{"compound": "RbCuMnS2", "space_group": "#119", "system": "(001) biaxial strain, ε = -4.5%", "method": "PBEsol", "theoretical energy gap [eV]": 0.20}
{"compound": "hafnium orthosilicate", "space_group": "#109", "observed": "HfSiO4 (amorphous): band gap 6.0 eV", "method": "PBEsol", "theoretical energy gap [eV]": 3.26}
{"compound": "Sr2N", "space_group": "R-3m", "system": "on the lattice of Ba2N", "method": "rev-vdW-DF2", "theoretical energy gap [eV]": 0.00}
{"compound": "BiInSe2Te", "system": "freestanding sheet", "method": "HSE06", "theoretical energy gap [eV]": 0.23}